DFT results

When tetragonal ZnAgAl2 (#123) is calculated with HSEsol, the density of states within about 0.2 eV of the Fermi level is 0.279 states/eV per atom.

When monoclinic TaGeSi (#15) is calculated with optB88-vdW, the density of states within about 0.2 eV of the Fermi level is 0.314 states/eV per atom.

We ran BEEF-vdW on orthorhombic Ti2V2C3N (#65) and found that its density of states within about 0.2 eV of the Fermi level is 0.459 states/eV per atom.

We ran HSE06 on tetragonal In2PdNi (#123) ([001], [100] shear strain component = +6.75%) and found that its density of states within about 0.2 eV of the Fermi level is 0.313 states/eV per atom, its mean Fermi velocity is 9.698 10⁵ m/s, its energy relative to the unstrained cell is 14.05 meV/atom and its shear stress is 4.229 GPa.

We ran PBEsol on tetragonal SrZn3In (#107) and found that its density of states within about 0.2 eV of the Fermi level is 0.450 states/eV per atom.

We ran r2SCAN on cubic GdCu2In (#225) and found that its density of states within about 0.2 eV of the Fermi level is 0.334 states/eV per atom, its mean Fermi velocity is 6.799 10⁵ m/s, its spin polarisation near the Fermi level is -21.75 % and its largest spin moment on one atom is 7.105 μB.

We ran PBEsol on tetragonal Y4Au3Zn (#123) and found that its density of states within about 0.2 eV of the Fermi level is 0.643 states/eV per atom, its shear modulus (Hill average) is 35.74 GPa, its Young's modulus (Hill average) is 94.30 GPa, its elastic constant C11 is 126.5 GPa, its elastic constant C12 is 67.47 GPa and its elastic constant C13 is 66.67 GPa.

We ran HSE06 on trigonal NiWTe (#156) and found that its density of states within about 0.2 eV of the Fermi level is 0.447 states/eV per atom and its mean Fermi velocity is 3.314 10⁵ m/s.

When tetragonal V2Mn (#139) ((110) in-plane biaxial strain of -0.5%) is calculated with HISS, the density of states within about 0.2 eV of the Fermi level is 0.344 states/eV per atom, the mean Fermi velocity is 5.821 10⁵ m/s, the energy relative to the unstrained cell is 0.817 meV/atom and the mean in-plane stress, positive in tension is -2.314 GPa.

We ran r2SCAN on cubic HfPdAgAl (#216) and found that its density of states within about 0.2 eV of the Fermi level is 0.364 states/eV per atom, its mean Fermi velocity is 5.538 10⁵ m/s, its Drude plasma energy (mean over directions) is 4.289 eV and its resistivity times mean free path, ρλ (mean over directions) is 15.84 10⁻¹⁶ Ω m².

When orthorhombic Y2ZnGa (#38) is calculated with r2SCAN-L, the density of states within about 0.2 eV of the Fermi level is 0.953 states/eV per atom and the mean Fermi velocity is 2.783 10⁵ m/s.

We ran PBEsol on tetragonal Ti2NiAu (#99) and found that its density of states within about 0.2 eV of the Fermi level is 0.763 states/eV per atom, its mean Fermi velocity is 2.883 10⁵ m/s, its shear modulus (Hill average) is 65.80 GPa, its Young's modulus (Hill average) is 173.8 GPa, its elastic constant C11 is 209.7 GPa and its elastic constant C12 is 135.2 GPa.

When trigonal SnGeSi (#164) ((0001) in-plane biaxial strain of +1.5%) is calculated with PBEsol, the density of states within about 0.2 eV of the Fermi level is 0.050 states/eV per atom, the energy relative to the unstrained cell is 4.633 meV/atom and the mean in-plane stress, positive in tension is 2.017 GPa.

When orthorhombic La2Si (#63) is calculated with HSE06, the density of states within about 0.2 eV of the Fermi level is 0.641 states/eV per atom.

When TiTa2W (P4/mmm) (on the lattice of TiTa2Cr) is calculated with LDA, the density of states within about 0.2 eV of the Fermi level is 1.256 states/eV per atom and the mean Fermi velocity is 4.467 10⁵ m/s.

When tetragonal AgCuIn (#107) is calculated with PBEsol, the density of states within about 0.2 eV of the Fermi level is 0.251 states/eV per atom and the mean Fermi velocity is 11.78 10⁵ m/s.